- CaHfSb [P4/nmm]: r2SCAN+rVV10 D(EF) with spin-orbit interaction 0.29 per eV per atom
- Ag₂Au₃Sn [Cmmm]: DFT (r2SCAN) D(EF) with spin-orbit interaction 0.28 per eV per atom
- TmIrSn [P6̄2m]: DFT (r2SCAN) D(EF) with spin-orbit interaction 0.58 per eV per atom
- ordered ScSb₀.₇₅As₀.₂₅ [Cmmm]: DFT (r2SCAN) D(EF) with spin-orbit interaction 0.14 per eV per atom
- Sr₃Pt₂Ge₄ [C2/m]: DFT (r2SCAN) D(EF) with spin-orbit interaction 0.38 per eV per atom
- V₃W₅ [Im3̄m]: DFT (r2SCAN) D(EF) with spin-orbit interaction 0.49 per eV per atom, cohesive energy per atom with spin-orbit coupling (SOC) 6.56 eV per atom
- RhAuAl₂ [P4/mmm]: DFT (r2SCAN) D(EF) with spin-orbit interaction 0.35 per eV per atom
- YScPtAg [P4mm]: DFT (r2SCAN) D(EF) with spin-orbit interaction 0.74 per eV per atom